formula, space group, system, functional, remark, result, experimental value
fcc Au, -, "+4.5% biaxial strain parallel to (001), zero out-of-plane strain", WC, -, mean density of states in a window of roughly ±0.2 eV centred on EF 0.312 states/eV per atom; average band velocity magnitude at EF 12.84 10⁵ m/s, -
rhombohedral AlSb (aluminum antimonide), R-3m, -, r2SCAN meta-GGA, -, volumetric mass density 5.468 g cm⁻³, "AlSb (zincblende, F-43m): density 4.23 g/cm³"
Na2TiCrO6, P4/mmm, -, r2SCAN meta-GGA, -, mean density of states in a window of roughly ±0.2 eV centred on EF 0.242 states/eV per atom, -
orthorhombic MnNiZn2Te4 (manganese nickel zinc telluride), Pmm2, "biaxial ε∥ = -2%, (001) plane", DFT (PBE), doubtful, maximum spin magnetic moment on a single atom 3.998 μ_B; strain energy per atom 2.188 meV atom⁻¹; average of the two in-plane principal stresses (tension taken as positive) -0.633 GPa, -